DFT results

Q: What does rigid-ion Morse (force field) give for O₁₀Sr₄Ti₃ in I4/mmm, no. 139 ((110) in-plane biaxial strain of +1.6%, no out-of-plane cell relaxation)?
A: The energy relative to the unstrained cell is 6.846 meV/atom and the mean in-plane stress, positive in tension is 5.123 GPa.

Q: What does PET-MAD-S 1.6 (machine-learned potential) give for CdLa₃O in Pm3̄m, no. 221 (-1% uniaxial deformation along [110])?
A: The energy relative to the unstrained cell is 0.643 meV/atom and the uniaxial stress, positive in tension is -0.846 GPa.